Crystal	Space group	System	Theory	Remark	Result
La3CuO6	Cmc21	neutral O vacancy (site 2 of 4), 40-atom cell	HSE06	-	calculated energy gap between occupied and unoccupied states 2.025 eV; total spin magnetic moment of the cell 6 Bohr magnetons; largest local magnetic moment (spin contribution) 0.952 Bohr magnetons
In5PAs2Sb2	I-4m2	-	PET-OMat-S (machine-learned potential)	-	lowest q = 0 optical phonon frequency ν_opt (minus sign if imaginary) 34.11 cm⁻¹
half-Heusler TiPtGe	F-43m, #216	Cr-on-Ge substitution, 1 in every 8 substituted	r²SCAN+rVV10	-	substitutional energy 3.20 eV
Ir2Rh9Pt	P4/mmm, #123	-	r²SCAN+SOC	-	density of electronic states g(E) within roughly 0.4 eV on either side of the Fermi level 1.249 states/eV per atom
BaSr2Ga2Al3	P63/mmc, #194	Hg-on-Ga substitution, 1 in every 8 substituted	HSE06	-	density of electronic states g(E) within roughly 0.4 eV on either side of the Fermi level 0.330 states/eV per atom
Pb3SnTe4	Cmmm, #65	-	SCAN+rVV10	-	calculated largest gap near E_F 0.481 eV; calculated energy gap between occupied and unoccupied states 0.481 eV
Li2SiGe3As6	P1, #1	-	r2SCAN	-	density of electronic states g(E) within roughly 0.4 eV on either side of the Fermi level 0.065 states/eV per atom; Voigt–Reuss–Hill shear modulus 27.54 GPa; Young's modulus E in the Hill approximation 69.99 GPa; LiGe2As3–LiSi2As3 mixing energy (Imm2 endmembers as reference) -0.107 meV per atom; ν_VRH 0.271; polycrystalline P-wave velocity 4.494 km s⁻¹
SrRh6Sb3As	P-6m2, #187	Pt-on-Rh substitution (11-fold site), 1 in every 18 substituted	r²SCAN+rVV10	-	substitutional energy 0.39 eV
Ga3AlPAs3	Pc, #7	neutral As vacancy (next to 2 Al and 2 Ga), supercell of 32 atoms	HSE06	-	calculated largest gap near E_F 0.240 eV; calculated energy gap between occupied and unoccupied states 0.000 eV
(0001) HgBi2 surface	P-3m1, #164	10.7 Å thick layer	HSE06	-	calculated bandgap energy 0.00 eV
MgCuP	P63/mmc, #194	Ga-on-Mg substitution, 1 in every 24 substituted	r²SCAN+SOC	-	density of electronic states g(E) within roughly 0.4 eV on either side of the Fermi level 0.085 states/eV per atom
Ta5Nb4Pt	P4/mmm, #123	-	OFR2	doubtful: it includes the strain energy of another functional's geometry	formation energy per atom -0.14 eV per atom